Computed values

Cmcm YGe(111) on P-4m2 Ga2AsP(100) [zincblende (110)] by r²SCAN+rVV10 → shortest interfacial contact distance 2.47 Å, interface dipole potential step ΔV -1.08 eV